crystal; system; method; shortest distance from the molecule's O to the surface's Cu [Å]; net Bader charge of the adsorbed molecule [e]
clean Cu(111); pinacolborane adsorbed, 0.88 nm² of surface per supercell; r2SCAN+rVV10; 2.27; -0.03